DFT results

At the DD-RSH-CAM level, iodine replacing selenium in 2H-tungsten diselenide shows a closest iodine–tungsten distance, charge state +1 of 2.71 Å, an off-center distance of the I dopant, charge state +1 of 0.24 Å, a closest iodine–tungsten distance, charge state 0 of 2.74 Å and an off-center distance of the I dopant, charge state 0 of 0.28 Å.